Calculations on interstitial F at the Σ5 (310)[001] symmetric tilt grain boundary in θ-CuAl2 (boundary loaded with 1.1 solute atoms per nm²) with RPBE (remark: not checked against measurements; may include another fault beside the boundary) yield a lowest segregation energy relative to the same kind of site in bulk CuAl2 (negative if bound) of -0.07 eV.
Calculations on an O atom (bonded to 1 In and 3 Zn; 3.55 Å from the defect) at an O vacancy holding one H (charge -1; as H on metal; the missing O was bonded to 4 Zn; nearest metals Zn at 1.8 Å, Zn at 1.8 Å, Zn at 2.0 Å, Zn at 2.1 Å and Zn at 2.9 Å) in amorphous In-Zn mixed oxide with a molar In-to-Zn ratio of 1:2 with HSE06 on r2SCAN geometries (remark: such values missed their lab check; a learned potential made the glass; it may ionize in a larger cell; metals trap two of the electrons, and in HSE06 such forms are almost never as stable as charge +1) yield a C_Q(¹⁷O) of -1.02 MHz.
With r2SCAN ΔSCF on HSE06 geometries, we obtain for an O atom (bonded to 3 Zr at 1.97 to 2.17 Å; 3.3 Å from the defect's centre; 1.5 Å into the amorphous ZrO2 from the interface) at an O vacancy (charge 0; 2.8 Å into the amorphous ZrO2 from the interface) in a stack of amorphous ZrO2 on amorphous SiO2 (remark: atoms' shifts narrowly missed their lab check; one small model of the interface; includes a wider rearrangement of the stack; atoms move off their sites) an EB(O 1s, with defect) − EB(O 1s, same atom without defect) of 0.46 eV.
With PBEsol on HSE06 geometries, we obtain for Mn on a lattice site in Ge (germanium) (at the measured lattice, charge -1, spin 2, about Cs symmetry, nucleus: Ge with 4 Ge at 2.43 to 2.46 Å, 4.01 Å from the atom with the most spin, mean of 2 alike) a Voronoi spin population of the atom of 0.016 electrons.
With BEEF-vdW on rev-vdW-DF2 geometries, we obtain for an ordered monolayer of the silanetriol C8H20O3Si (O-H* + R-Si(OH)3 → O-Si(OH)2R* + H2O, R = octyl) on hydroxylated rutile SnO2(110), with 4.7 terminal OH and 4.7 bridging OH per nm² (remark: this kind of calculation missed its lab check; sensitive to the slab's thickness; the silanes aren't cross-linked) a more stable of the coverages 3.11 and 4.66 by energy per molecule of 3.11 molecules/nm².
Calculations on initially bare Al(110), after adsorbing 6.7 I per nm² (0.90 nm² cell) with r2SCAN+rVV10 (remark: from a provisional projection) yield an average I–Al ICOHP of added I bonded to 2 Al of -3.41 eV and an average I–Al ICOBI of added I atoms coordinated to 2 Al of 0.56.
With HSE06 ΔSCF on r2SCAN+rVV10 geometries, we obtain for an N atom (in C6H18HfN3; bonded to 2 C and Hf; one of 3 alike) of the adsorbed product of the step N-H* + Hf(NMe2)4 → N-Hf(NMe2)3* + HNMe2 on GaN(10-10) with 1 ML of NH2 on Ga and 1 ML of H on N (1 ML = one per top-layer atom of that element) (1.01 nm⁻² coverage) (remark: its lab check passed, but had no case like this; the product may have lower forms) a N 1s BE (vs. E_vac of the adsorbate-free surface, one-point calibration to experiment) of 401.49 eV and a N 1s binding energy shift relative to the substrate peak of 0.31 eV.
Calculations on the attack of aqueous F⁻, accompanied by NH4⁺, on SiGe (modeled by the GeH2(OH)-SiH3 cluster) with rupture of the Ge–Si bond (microsolvated by 3 additional H2O, c(preassociated etchant) = 1 mol/L, associative path) with LC-ωPBE-D3(BJ)/SMD//B3LYP-D4 (remark: this method missed its lab check) yield a free energy of the pre-reaction complex with respect to the isolated reactants at 25 °C of 25.8 kJ mol⁻¹, a relative free energy ΔG of the adduct IM1 at 25 °C (separated reactants taken as zero) of 33.3 kJ mol⁻¹, a ΔG of the second intermediate vs. separated reactants (bond broken, new group bound to the center, 25 °C) of 149.1 kJ mol⁻¹, a Gibbs free energy change at 25 °C from the isolated reactants to the third transition state (transfer of hydrogen) of 148.6 kJ mol⁻¹ and a ΔG of the product complex vs. separated reactants (25 °C) of 30.4 kJ mol⁻¹.
With PBEsol on r2SCAN+rVV10 geometries, we obtain for an interstitial O defect at the 180° domain wall lying on (100) in the polar Pca21 phase of HfO2 (DW with inverted tetragonal pattern and registered polar layers, defect charge -2, at (0, 0, 0.5) in non-polar parent-cell coordinates, wall area per defect 51 Å²) (remark: not checked against measurements; the interstitial leaves its cage as the wall passes; the defect changes its form as the wall passes; a layer can be half reversed, so the wall's places are only nominal; the extra O can hold its layer partly reversed; the wall slides freely from some places; uncorrected for its images' field, which can attract the wall) a defect–domain-wall binding energy (positive = attractive) of 0.371 eV.
Calculations on SiH3Cl adsorbed on Si-terminated tetragonal MoSi2(112) precovered with 3.6 (Cp) per nm² (supercell area of 1.65 nm²) with rev-vdW-DF2 (remark: the search may have missed a lower arrangement of the layer) yield a d(Si–H) in the adsorbate of 1.49 Å and a d(Si–Cl) in the adsorbate of 2.08 Å.
Calculations on the reaction CH3CH(CH3)CH3* → CH3CH(CH2)CH3* + H* on Al-terminated D023-ZrAl3(110) with optB88-vdW//rev-vdW-DF2 (remark: not checked against measurements) yield a reaction energy at infinite separation of the adsorbed species of 0.19 eV.
Calculations on an intermediate local minimum on the potential energy surface for the gas-phase addition VOCl3 + BCl3 → V(BCl2O)Cl4 (singlet state, after bond formation but before bond cleavage) with r2SCAN-D4//ωB97X-D3(BJ) (remark: not checked against measurements) yield a relative enthalpy at 298 K (vs. separated reactants) of 35.6 kJ mol⁻¹.
Calculations on Co on O's site in IrO2 [P42/mnm] (rich limits set by the pure elements or spontaneous vacancies, ignoring other compounds) with RPBE on r2SCAN geometries (remark: not checked against measurements) yield a Co impurity formation energy in the Ir-rich limit, referenced to bulk Co of 3.42 eV and a Co impurity formation energy in the O-rich limit, referenced to bulk Co of 4.33 eV.
Calculations on rutile TiO2 with 1 Ti replaced by In and 1 O by Cl in a supercell of 16 formula units (lowest in energy of the arrangements tried, relaxed to σij = 0, Cm space group, indexed on the ideal rutile cell with a ≤ b) with PBEsol on r2SCAN+rVV10 geometries (remark: this method missed its lab check; the rutile cell can't hold a distortion that may lower it) yield an electronic dielectric constant along a of 6.71, an electronic dielectric constant ε∞ along b of 6.64 and a high-frequency dielectric constant along c of 8.08.
Calculations on the band of the antisymmetric Si-O stretch of O bonded to C and Si (mixed with the skeletal bend at Si bonded to C and three O; O-C stretch of CH3 bonded to O; one mode per cell) at the reacting site after the step O-H* + Si(nPr)(OMe)3 → O-Si(nPr)(OMe)2* + MeOH on a-SiO2 (4.1 OH/nm²) (1.5 nm² surface cell) with PBEsol (remark: not checked against measurements; one small patch, and a learned potential made the glass; another conformer than in r2SCAN+rVV10; the product may have lower forms) yield an infrared intensity I⊥ (per cell, field perpendicular to the surface plane) of 1.5 km/mol.
With RPBE on rescaled r2SCAN geometries, we obtain for an isolated [100] wire in vacuum, 1.15 nm in diameter, of OsSi (osmium monosilicide) [Pm-3m, #221] (wire stoichiometry Os12Si12, 24 atoms in the 1D unit cell, temperature 300 K, axial current flow) (remark: not checked against measurements; run without spin, though it may be magnetic) a ballistic Landauer conductance at μ − EF = -0.2 eV of 9.80 G₀, a ballistic Landauer conductance at μ − EF = -0.1 eV of 10.3 G₀, a ballistic Landauer conductance at μ − EF = +0.1 eV of 11.2 G₀ and a ballistic Landauer conductance at μ − EF = +0.2 eV of 10.7 G₀.
Calculations on Sb-substituted InGaZnO4 (R3m, 11.1% of the Zn sublattice, 1.4×10²¹ cm⁻³) (non-SOC calculation, crystal with distinct Ga and Zn layers, ordered array of charge-neutral dopants, local symmetry Cs, undoped lattice constants from r2SCAN) with LAK on r2SCAN geometries (remark: not checked against measurements; another form is close in energy, and other methods may prefer it) yield a Fermi-surface band velocity as a fraction of the undoped band's, corrected for folding by the dopant superlattice of 0.90, a fraction of spectral weight remaining in the unfolded band at the Fermi surface (FS) of 81 %, a proportion of the band's wavefunction weight on Sb sites at E = EF of 3.9 % and a projected weight of the undoped band on the atom to be replaced, at the Fermi surface of 0.9 %.
With PBEsol on HSE06 geometries, we obtain for Se at the As position complexed with interstitial H in GaAs (gallium(III) arsenide) (charge +1, spin 1/2, about C3v symmetry, nucleus: Ga with 4 As at 2.44 to 2.45 Å, 6.82 Å from the atom with the most spin, mean of 3 alike) (remark: this charge is never the stable one) a Voronoi spin population of the atom of 0.014 electrons.
With ωB97X-D3(BJ), we obtain for the gas-phase protolysis MoHCp2F + HF → MoCp2F2 + H2 a first reactant's reacting Mo–H bond length of 1.66 Å, a MBO(Mo–H) for the reacting bond in the first reactant of 0.82, a Hirshfeld charge of Mo in the first reactant of 0.48 e, a R_H–F (reacting bond in reactant 2) of 0.93 Å and a Mayer's bond order for the reacting hydrogen-fluorine bond in the second-listed reactant of 0.97.
Calculations on polar orthorhombic (Pca21) Hf0.5Zr0.5O2 with Sc on 3.12% of the cation sites and H on 1.56% of the anion sites (stress-free, one quasi-random Zr16Hf15ScO63H cell, lowest unconstrained path found for polarization reversal in 32 formula units) with LDA (remark: not checked against measurements) yield a switching barrier Eb of 53.1 meV per formula unit.
With DD-PBE0 on HSE06 geometries, we obtain for Au on a lattice site in diamond (carbon) (charge 0, spin 3/2, about Td symmetry, nucleus: C with 3 C at 1.49 Å and 1 Au at 1.91 Å, 1.91 Å from the atom with the most spin, mean of 4 alike) an isotropic ¹³C hyperfine coupling constant of 13.9 MHz, a ¹³C anisotropic hyperfine parameter b (A∥ = a + 2b) of 14.7 MHz and a Voronoi spin population of the atom of 0.370 electrons.
Calculations on V_O + N near the interface of a-Hf0.5Zr0.5O2 on a-SiO2 (1.2 Å from interface 1 on the amorphous Hf0.5Zr0.5O2 side) with HISS (remark: one site in one model; a nearby site is lower; a lower state of another sort isn't counted; a lower structure may be missing; not checked against measurements) yield an E_bind of N (isolated-atom reference, positive = stable against loss of the atom), EF at mid-gap of amorphous Hf0.5Zr0.5O2 of 3.51 eV.
Calculations on the reaction Rh(EtCp)(cod)* → Rh(EtCp)* + cod* on Rh(211) precovered with 7.9 NH per nm² (1.78 nm² cell, cod: 1,5-cyclooctadiene) with optB88-vdW//rev-vdW-DF2 (remark: the same calculation in rev-vdW-DF2 missed its lab check on clean surfaces' barriers; DFT didn't follow the whole path) yield an activation energy from the adsorbed reactant of 1.72 eV and an ETS relative to the gas-phase reactant of 0.56 eV.
With harmonic transition-state theory on r2SCAN+rVV10//rev-vdW-DF2, we obtain for the dissociation of adsorbed CH3C(CH2)(CH3)NH2 into adsorbed CH3C(CH)(CH3)NH2 and H on Co(0001) (remark: the same calculation in rev-vdW-DF2 missed its lab check on barriers) a log10 of the forward rate coefficient in s⁻¹ at 200 °C of 8.5, a log10 of the forward rate coefficient in s⁻¹ at 300 °C of 9.3, a log10 of the forward rate coefficient in s⁻¹ at 400 °C of 9.9 and a log10 kb (s⁻¹ per site, unit coverages) at 300 °C of 7.1.